{"compound": "Fe2Gd", "space_group": "No. 227", "method": "DFT (PBEsol)", "shear modulus G [GPa]": 40, "E [GPa]": 107}